When triclinic ordered BiSb<sub>1.5</sub>P<sub>1.5</sub> (P-1) is calculated with r2SCAN+rVV10, the energy of formation is 0.04 eV per atom.

When monoclinic AgPt<sub>2</sub>S<sub>3</sub> (C2/m) is calculated with DFT (r2SCAN), the volume is 18.9 Å³ per atom.

When monoclinic Zn<sub>4</sub>BeO<sub>5</sub> (Cc) is calculated with DFT (r2SCAN), the net moment is 0.00 μB per atom.

We ran r2SCAN+U on Cs4Na2Cu4CoAlF24 (P1) and found that its calculated least direct gap is 1.55 eV.

When the (110) surface of tetragonal Sc<sub>2</sub>BeC<sub>2</sub> (I4/mmm) is calculated with r2SCAN+rVV10, the surface energy is 1.42 J/m².

When alpha-aluminium orthophosphate is calculated with DD-RSH-CAM, the calculated band gap is 10.93 eV. Experiment gives AlPO4 (phase not stated) an optical gap of 8.1 eV.

When trigonal Ru<sub>4</sub>C (P-3m1) is calculated with DFT (r2SCAN), the energy of formation is 0.17 eV per atom.

When Li4Cd2InVS8 (P2) is calculated with DFT (r2SCAN), the volume is 22.4 Å³ per atom.

When Mn2CoAlC (P4/mmm) is calculated with DFT (r2SCAN), the bulk modulus is 138 GPa.

We ran hybrid DFT (HSE06) on rhombohedral Na<sub>7</sub>TaO<sub>6</sub> (R3) and found that its calculated least direct gap is 4.44 eV and its calculated band gap with spin-orbit coupling is 4.36 eV.

We ran r2SCAN+rVV10 on hexagonal ThFe<sub>3</sub>Co<sub>2</sub> (P6/mmm) and found that its energy of formation is -0.04 eV per atom.

We ran DFT (r2SCAN) on the (11-20) surface of CuOsO3 (R-3c) and found that its surface energy is 1.04 J/m².

When tetragonal Hf<sub>3</sub>In<sub>2</sub>Ga (P4/mmm) is calculated with DFT (r2SCAN), the calculated band gap is 0.00 eV.

We ran DFT (PBEsol) on rhombohedral Ti<sub>2</sub>MoFe<sub>6</sub> (R-3m) and found that its density is 8.18 g/cm³, its energy above competing phases is 15 meV/atom and its states at Fermi level is 1.23 per eV per atom.

When tetragonal SrMg<sub>2</sub>O<sub>3</sub> (P4<sub>2</sub>/mnm) is calculated with DFT (r2SCAN), the energy of formation is -2.80 eV per atom.

When orthorhombic Lu<sub>2</sub>MoO<sub>5</sub> (Cmcm) is calculated with DFT (r2SCAN), the volume is 12.6 Å³ per atom.